| crystal | symmetry | functional | result |
|---|---|---|---|
| ZrV2Al4 | I4/mmm | r2SCAN | quadrupole coupling size (V) 7.02 MHz; highest NQR line (V) 1.50 MHz; field gradient Vzz (Al) -2.02 ×10²¹ V/m²; field gradient's asymmetry (Al) 0.09; quadrupole coupling size (Al) 7.18 MHz; highest NQR line (Al) 2.15 MHz |
| KEuP3O9 | P-6c2 | r2SCAN | gap slope with pressure -18.6 meV/GPa; calculated gap slope with log volume 0.78 eV; calculated least direct gap slope with log volume 0.76 eV; log moment slope with log volume 0.00; hydrostatic bulk modulus 41.6 GPa |
| PdTa2S5 | #63 | r2SCAN+rVV10 | absorption of a small sphere in water (400 to 700 nm) 9.3 μm²/μm³; absorption of a small sphere in water (700 to 1350 nm) 3.4 μm²/μm³ |
| Al5Pd4Co | #123 | r2SCAN | magnetic moment 0.09 μB/atom |
| Hg4Rb3F12 | #204 | r2SCAN | bulk modulus 58 GPa |
| C6H5FN2O | #14 | r2SCAN+rVV10 | mean Bader charge (C) 0.40 e; mean Bader charge (H) 0.21 e; mean Bader charge (O) -0.78 e; mean Bader charge (N) -0.98 e; mean Bader charge (F) -0.69 e |
| GaAgSrGe2 | #119 | r2SCAN | nearest neighbours (Ge–Ge) 2.49 Å; nearest neighbours (Ag–Ge) 2.66 Å; nearest neighbours (Ga–Ge) 2.66 Å; nearest neighbours (Sr–Ge) 3.42 Å |
| Ni3La2As4 | #115 | r2SCAN | unscreened plasma energy of free electrons 3.52 eV; least unscreened plasma energy over polarisations 3.12 eV; lowest plasmon 15.85 eV; sunlight absorbed by an opaque piece 50 %; daylight through a 10 nm film 36 %; width of hyperbolic range 0.00 eV |
| RhPtZn6 | Fmmm | r2SCAN | formation energy -0.32 eV/atom |
| Ho2Te5 | #63 | r2SCAN+rVV10 | formation energy -1.19 eV/atom |
| MoAlLaO6 | #149 | r2SCAN | quadrupole coupling size (Al) 1.21 MHz; highest NQR line (Al) 0.364 MHz; field gradient Vzz (Mo) 1.95 ×10²¹ V/m²; field gradient's asymmetry (Mo) 0.00; quadrupole coupling size (Mo) 1.04 MHz; highest NQR line (Mo) 0.311 MHz |
| SnCa4S5 | #79 | r2SCAN | hole mass (in the ab plane) 10 m_e; hole mass (along c) 0.12 m_e |
| PtBa3O5 | #127 | r2SCAN | site moments (Pt) 0.61 μB |
| RhSrSb | #14 | r2SCAN+rVV10 | resistivity times mean free path along worst axis 82.9 ×10⁻¹⁶ Ω m² |
| SrBiS2F | P4/nmm | r2SCAN+rVV10 shifted to the HSE06 gap | refractive index at long wavelengths 3.21; electronic permittivity 10.3; refractive index at 589 nm 3.91; birefringence at long wavelengths 0.975; birefringence at 589 nm 1.617; onset of direct absorption at 1 per μm 1.22 eV |
| CeLiTeSe | #160 | r2SCAN+rVV10 | volume 27.8 Å³/atom |